At the r2SCAN level, O_{N}-Li_{Ga} in wurtzite gallium(III) nitride shows a lowest calculated energy vs. the NN pair (charge -1, separation 3.23 Å) of 0.85 eV, a lowest calculated energy vs. the NN pair (charge -1, separation 3.73 Å) of 0.93 eV, a lowest calculated energy vs. the NN pair (charge -1, separation 3.74 Å) of 0.93 eV and a lowest calculated energy vs. the NN pair (charge -1, separation 4.54 Å) of 0.95 eV.

According to r2SCAN, La_{Zr}-La_{Zr} in baddeleyite (zirconium oxide) has a lowest calculated energy vs. the NN pair (charge -2, separation 4.56 Å) of 0.04 eV.